Simulation summary

r2SCAN meta-GGA gives Sn₅Ga₃F₁₉ (I4cm) a cell volume per atom of 14.9 Å3/atom.
r2SCAN meta-GGA predicts that Pu₂O₂Se (P3̄m1) has an energy above hull (E_hull) of 0.0 meV/atom, a cohesive energy (E_coh) of 5.98 eV/atom, a ρ_calc of 10.5 g/cm³ and a formation energy with SOC of -3.025 eV/atom.
r2SCAN+U gives BaCuCmO₂(BO₃) (P4bm) a Cu spin moment magnitude (with SOC) of 0.59 μB and a Cm spin moment magnitude (with SOC) of 6.34 μB.
r2SCAN meta-GGA gives IrCo₂V (P4/mmm) an ω_p of 4.41 eV, a square root of the mean-square Fermi velocity of 3.80 ×10⁵ m/s, a ρλ of 10.5 ×10⁻¹⁶ Ω m², an ω_p,min of 4.32 eV, a maximum plasma energy ħω_p of 4.59 eV and a resistivity scaling figure of merit ρλ for the best axis of 10.2 ×10⁻¹⁶ Ω m².
r2SCAN+rVV10 predicts that C₂₀H₂₄CuN₂O₄ (P1̄) has a net magnetic moment μ of 0.02 μB per atom.
When Ba5(AsO4)3Cl (P63/m) is measured, the refractive index is 1.88 (at 589 nm, in the basal plane) and the refractive index is 1.884 (at 589 nm, along c). r2SCAN shifted to the HSE06 gap predicts that Ba5(AsO4)3Cl (P63/m) has an ordinary refractive index at 589 nm of 1.76 and a refractive index along the c axis at 589 nm of 1.77.
r2SCAN meta-GGA gives Ga₂AuPdBa (P4/nmm) an electronic density of states N(E_F) with SO coupling of 0.57 per eV per atom.
r2SCAN+U predicts that MnMgAg₂O₄ (P2/m) has a shear modulus of 47.7 GPa, a modulus of elasticity of 129 GPa, a Poisson's coefficient ν of 0.35, a ρ_calc of 6.29 g/cm³, an inverse volume compressibility of 136 GPa and a universal anisotropy index A^U of 6.4.
r2SCAN meta-GGA predicts that AlAg₂Ca₂ (C2/m) has a distance between the nearest silver and aluminum atoms of 2.62 angstrom and a distance between the nearest calcium and silver atoms of 3.14 angstrom.
r2SCAN meta-GGA predicts that AgPt₆V (P4/mmm) has a second-order elastic constant C11 of 326 GPa, a second-order elastic constant C12 of 199 GPa, a second-order elastic constant C13 of 193 GPa, a second-order elastic constant C33 of 312 GPa, a second-order elastic constant C44 of 97.9 GPa and a second-order elastic constant C66 of 105 GPa.
r2SCAN meta-GGA predicts that TiZr₂ (Cmcm) has a cell volume per atom of 21.4 Å3/atom.
r2SCAN meta-GGA gives AgTi₃C (Pm3̄m) an average atomic basin volume of titanium from Bader analysis of 10.7 Å^3, an average atomic basin volume of silver from Bader analysis of 27.3 Å^3 and an average atomic basin volume of carbon from Bader analysis of 13.9 Å^3.
r2SCAN meta-GGA gives ZrAlSi (Cmcm) an interband ε_2 at 0.5 eV of 60, an interband ε_2 at 0.75 eV of 30, an interband ε_2 at 1 eV of 24, an interband ε_2 at 1.25 eV of 22, an interband ε_2 at 1.5 eV of 23 and an interband ε_2 at 2 eV of 25.
r2SCAN meta-GGA gives BiIn₂Pd₉ (P4/mmm) an ω_p of 3.50 eV, a square root of the mean-square Fermi velocity of 3.63 ×10⁵ m/s, a ρλ of 17.7 ×10⁻¹⁶ Ω m², an ω_p,min of 3.20 eV, a maximum plasma energy ħω_p of 3.64 eV and a resistivity scaling figure of merit ρλ for the best axis of 17.1 ×10⁻¹⁶ Ω m².
r2SCAN meta-GGA predicts that In₇La₃ (Cmmm) has a formation energy of -0.59 eV/atom.
HSE06 hybrid DFT gives FeSmGe₂O₇ (P2₁/c) (remark: 4f levels left out) a calculated E_gap of 4.04 eV.